Q: What does DFT (LDA) give for an isolated sheet of ordered HfS₀.₅Se₁.₅ (Pm, #6) (1-layer)?
A: The VBM depth below vacuum is 5.87 eV.

Task: estimate the rev-vdW-DF2 result for an isolated sheet of PbSnO₂ (P4mm, #99) (N = 2 layers) (remark: doubtful).
Answer: electron affinity 2.16 eV